Calculated properties

The Si–Sc complex (Si(Al)–Sc(Al)) in 2H-aluminum nitride (net charge -1 e) was studied in r²SCAN (remark: such values missed their lab check, which had only other elements), where its initial-state Al 2p core-level binding energy shift relative to the pristine crystal for an atom 2.4 Å from the defect center equals -0.64 eV, its initial-state Al 2p core-level binding energy shift relative to the pristine crystal for an atom 2.7 Å from the defect center equals -0.29 eV, its initial-state Al 2p core-level binding energy shift relative to the pristine crystal for an atom 2.8 Å from the defect center equals -0.46 eV, its initial-state Al 2p core-level binding energy shift relative to the pristine crystal for an atom 3.3 Å from the defect center equals -0.45 eV, its initial-state Al 2p ΔBE referenced to the defect-free host (1 atom, distance to defect center 3.4 Å, algebraic minimum over 2 nonequivalent sites at that distance) equals -0.52 eV and its initial-state chemical shift of the aluminum 2p binding energy, referenced to the perfect lattice, for the atom with the higher value of 2 distinct kinds lying 3.4 Å from the centre of the defect equals -0.26 eV.